DFT results

DFT-PBE run on BaTiO3 in Amm2, neutral O interstitial, 30-atom cell, from the pure elements finished: defect formation enthalpy ΔH_f = 1.59 eV
SevenNet-l3i5+D3(BJ) (machine-learned potential) run on BiSb3S3Te3 in Cm, neutral Bi_{Te} (5-fold site), 30-site supercell, all Δμ = 0 relative to the elemental phases finished: defect formation enthalpy ΔH_f = 0.37 eV
PET-OMat-S (machine-learned potential) run on CsTeSeO6 in Imma, neutral V_{Te}, 36-site supercell, all Δμ = 0 relative to the elemental phases finished: defect formation enthalpy ΔH_f = 7.74 eV
r²SCAN+D3(BJ) run on WMo2ReS8 in Pmm2, neutral V_{S} (next to 1 Mo and 2 Re), 24-site supercell, all Δμ = 0 relative to the elemental phases finished: defect formation enthalpy ΔH_f = 1.59 eV
DFT-PBE run on ordered Na0.5Li0.5TaO2 in P-3m1, neutral Na_{Ta}, biaxially strained by -0.8% in the (0001) plane, supercell of 32 atoms, pure-element chemical potentials finished: defect formation enthalpy ΔH_f = 2.78 eV
vdW-DF run on GaAl2PAs2 in Pm, neutral H_{i}, 24-site supercell, all Δμ = 0 relative to the elemental phases (remark: doubtful: it includes the strain energy of another functional's geometry) finished: defect formation enthalpy ΔH_f = 2.01 eV
DFT-PBE run on Zr4CN3 in P4/mmm, neutral Zr vacancy (site 3 of 3), under +2.4% of biaxial strain in the (001) plane, 32-atom cell, from the pure elements (remark: doubtful: it includes the strain energy of another functional's geometry) finished: defect formation enthalpy ΔH_f = 4.75 eV
optB86b-vdW run on HfSn2Se6 in C2/m, neutral V_{Se} (next to 1 Hf and 2 Sn), 27-site supercell, all Δμ = 0 relative to the elemental phases (remark: doubtful: it includes the strain energy of another functional's geometry) finished: defect formation enthalpy ΔH_f = 1.51 eV
DFT-r2SCAN run on ordered Sn0.5Ge0.5O in P4/nmm, neutral Sn_{Ge}, 32-site supercell, all Δμ = 0 relative to the elemental phases (remark: doubtful: it includes the strain energy of another functional's geometry) finished: defect formation enthalpy ΔH_f = -0.59 eV
SevenNet-0 (machine-learned potential) run on Li2ZnOSe in P4/mmm, neutral Zn_{Li}, 40-site supercell, all Δμ = 0 relative to the elemental phases finished: defect formation enthalpy ΔH_f = 1.76 eV
DFT-PBEsol run on GaAlAs2 in Cm, neutral As vacancy (site 1 of 4), under -0.8% of biaxial strain in the (100) plane ({0001} on the underlying hexagonal axes), 32-atom cell, from the pure elements finished: defect formation enthalpy ΔH_f = 3.14 eV
PET-OMat-S (machine-learned potential) run on marcasite-type RuSb2, neutral Ru_{Sb}, in the antimony-rich limit, using a cell of 24 atoms finished: defect formation enthalpy ΔH_f = 3.65 eV
DFT-PBEsol run on HgBa2CuO4 in P4/mmm, neutral V_{O} (6-fold site), 32-site supercell, all Δμ = 0 relative to the elemental phases finished: defect formation enthalpy ΔH_f = 2.54 eV
DFT-PBE run on ordered Sn0.0625Ge0.0625Si0.875 in P-42m, neutral V_{Si} (site 2 of 5), 32-site supercell, all Δμ = 0 relative to the elemental phases (remark: doubtful: it includes the strain energy of another functional's geometry) finished: defect formation enthalpy ΔH_f = 2.46 eV
DFT (LDA) run on ordered CdI1.5Cl0.5 in R-3m, neutral Cd_{i}, 24-site supercell, all Δμ = 0 relative to the elemental phases finished: defect formation enthalpy ΔH_f = 1.26 eV
DFT-r2SCAN run on ordered AlP0.75Sb0.25 in Cm, neutral P_{Al} (site 4 of 4), 32-site supercell, all Δμ = 0 relative to the elemental phases finished: defect formation enthalpy ΔH_f = 3.40 eV